Simulation summary

tetragonal MnCaF4 in I4_1/a, no. 88
functional: DFT (r2SCAN)
net magnetic moment μ: 0.00 μB/atom